IrCl(CO)3 adsorbed on Ir(111) was studied in rev-vdW-DF2, where its shortest adsorbate-surface Ir-Ir bond length equals 2.56 Å, its shortest C–Ir bond length between adsorbate and surface equals 1.87 Å, its shortest Cl–Ir bond length between adsorbate and surface equals 2.47 Å, its length of the longest Ir-C bond within the adsorbed species equals 2.43 Å, its length of the longest C-O bond within the adsorbed species equals 1.18 Å and its intra-adsorbate Ir–Cl bond length equals 2.45 Å.